Computed values

When AcCoHP [P4/nmm] is calculated with HSE06, the largest magnitude of the magnetisation integrated over one Co-centred atomic sphere is 1.27 μ_B.

When AgCl<sub>6</sub>Np [R-3] is calculated with r2SCAN+rVV10, the absolute local spin moment on Np including SOC is 2.15 μ_B and the net spin moment μ<sub>S</sub> from a spin-orbit calculation is 1.86 μB per formula unit.

We ran r2SCAN+rVV10 on Ag<sub>2</sub>CdS<sub>3</sub>SeSn [Cm] and found that its m*<sub>h</sub>,b is 0.35 m0, its m* of holes at 5° from the normal to (001) is 1.0 m0 and its effective mass of holes at 5° to the a-axis is 3.1 m0.

We ran r2SCAN+rVV10 on Br<sub>2</sub>Ca<sub>2</sub>CuO<sub>2</sub> [I4/mmm] and found that its m*<sub>DOS</sub> (electrons) is 2.5 m0, its N<sub>C</sub> (300 K) is 1e+20 cm^-3, its energy separation to the next conduction band of the same spin is 3.20 eV, its m<sub>h</sub> is 0.58 m0, its hole density-of-states effective mass is 2.4 m0 and its effective density of states in the valence band at 300 K is 9.4e+19 cm^-3.

When CaCuMg<sub>3</sub> [Cmmm] is calculated with r²SCAN, the free-carrier plasma frequency is 5.25 eV, the rms band velocity at the Fermi level is 7.32 ×10⁵ m/s, the ρ<sub>0λ</sub> product is 13.9 ×10⁻¹⁶ Ω m², the minimum plasma frequency is 4.19 eV, the ω<sub>p</sub>,max is 5.87 eV and the electrical resistivity times electron mean free path (ρ·λ) for transport along the best axis is 11.8 ×10⁻¹⁶ Ω m².

We ran r2SCAN+rVV10 on Br<sub>2</sub>CsHg [I-42m] and found that its E<sub>f</sub> is -1.24 eV/atom.

When BTaTe [R-3m] is calculated with r2SCAN+rVV10, the mean atomic volume is 16.9 Å³ per atom.

We ran r²SCAN on La2Ir4ZnGa3 [P-4m2] and found that its average partial charge on lanthanum by Bader partitioning is 1.67 e, its average partial charge on iridium by Bader partitioning is -1.23 e, its average partial charge on zinc by Bader partitioning is 0.32 e and its average partial charge on gallium by Bader partitioning is 0.42 e.

We ran r²SCAN on the Mössbauer signal from 119Sn nuclei in Sn<sub>2</sub>Ti [I4/mcm] and found that its Sn isomer shift δ (vs. CaSnO<sub>3</sub> or SnO<sub>2</sub>) is 2.23 mm/s, its nuclear quadrupole splitting of Sn is -2.85 mm/s, its V<sub>zz</sub> at the Sn nucleus is 30.1 ×10²¹ V/m² and its electric field gradient asymmetry η at the tin nucleus is 0.96.

When BaCa<sub>3</sub>N<sub>12</sub>O<sub>6</sub>Si<sub>10</sub> [P1] is calculated with r²SCAN, the N 2p electron count per atom (filled states) is 4.6 and the N 2p-band center vs. VBM (occupied states) is -3.77 eV.

We ran r²SCAN on CrGeV<sub>2</sub> [P4<sub>2</sub>/mmc] and found that its V<sub>zz</sub> at the V nucleus is -1.56 ×10²¹ V/m², its electric field gradient asymmetry η at the vanadium nucleus is 0.98, its absolute value of eQV_zz/h at the vanadium nucleus is 1.96 MHz, its frequency of the uppermost V NQR line is 0.377 MHz, its V<sub>zz</sub> at the Cr nucleus is 1.12 ×10²¹ V/m² and its electric field gradient asymmetry η at the chromium nucleus is 0.00.

When Ni<sub>3</sub>V<sub>2</sub> [Cmcm] is calculated with r²SCAN, the product of resistivity and electron mean free path along the least favourable axis is 44.6 ×10⁻¹⁶ Ω m².

We ran r2SCAN + spin-orbit coupling on Na3Sr3AlAs4 [P63mc] and found that its SO split-off energy is 0.25 eV, its VB spin splitting is 0.00 meV, its coefficient α of the SOC-induced valence-band spin splitting is 0.10 eV Å and its spin splitting of the conduction band is 0.00 meV.

We ran r2SCAN+rVV10 on NaEuHgSb [F-43m] and found that its electron effective mass is 0.22 m0.

We ran HSE06 on AgO<sub>4</sub>PdRh [Imma] and found that its calculated band gap is 1.21 eV.

When As<sub>4</sub>Na<sub>2</sub>Ra [C2/c] is calculated with r2SCAN+rVV10, the calculated lowest direct bandgap is 0.89 eV and the calculated E<sub>g</sub> (with SOC) is 0.25 eV.

When FeNa<sub>3</sub>O<sub>4</sub> [P2/c] is calculated with r²SCAN, the Néel transition temperature is 40 K, the Curie–Weiss temperature is -168 K, the maximum magnon velocity is 7.7 km s⁻¹ and the lowest magnon propagation speed is 2.2 km s⁻¹.

We ran r²SCAN on Cu<sub>3</sub>Li<sub>3</sub>MnO<sub>8</sub> [R-3m] and found that its energy separation to the next valence band of the same spin is 0.01 eV.

When Cu<sub>3</sub>Ge<sub>4</sub>Y<sub>2</sub>Zn [P-4m2] is calculated with r²SCAN, the reflectivity at 450 nm is 53 %, the reflectivity at 550 nm is 53 %, the reflectivity at 633 nm is 54 % and the reflectivity at 650 nm is 53 %.

We ran r²SCAN on K3NaCr2O8 [P-3m1] and found that its bulk/shear modulus ratio is 1.75, its longitudinal elastic wave velocity (v<sub>l</sub>) is 4.65 km s⁻¹, its transverse sound velocity is 2.65 km s⁻¹, its Debye-averaged speed of sound is 2.94 km s⁻¹, its Debye temperature (Θ<sub>D</sub>) is 350 K and its κ<sub>L</sub>,min is 0.88 W/m·K.

We ran r²SCAN on Ca<sub>5</sub>Pd<sub>4</sub> [C2/m] and found that its partial DOS of Ca 3d states at E<sub>F</sub> per eV and Ca atom is 0.27 and its partial DOS of Pd 4d states at E<sub>F</sub> per eV and Pd atom is 0.10.

When Hf2PdPtSn2 [Pm] is calculated with r²SCAN, the m* of holes at 4° from the normal to (001) is 0.69 m0 and the effective hole mass at right angles to that direction is 0.65 m0.

When Pd<sub>8</sub>PtZn<sub>2</sub> [C2/m] is calculated with r²SCAN, the DOS at the Fermi level is 1.08 per eV per atom.

When B<sub>2</sub>CrMn<sub>5</sub>Nb<sub>2</sub> [P4/mbm] is calculated with r²SCAN, the DOS at the Fermi level is 0.57 per eV per atom.